crystal & space group & functional & result \\
\hline
Hg2I3Cl & Pmm2 & r2SCAN+SOC & spin splitting of the valence band 0.00 meV; k-linear spin-splitting coefficient of the valence band 0.07 eV Å; conduction band spin-splitting energy 12 meV; conduction-band spin-splitting coefficient α 0.41 eV Å \\
HfNi5Pt6 & Cmmm & r2SCAN meta-GGA & ⟨q_Bader⟩(Hf) 1.92 e; ⟨q_Bader⟩(Ni) 0.33 e; ⟨q_Bader⟩(Pt) -0.60 e \\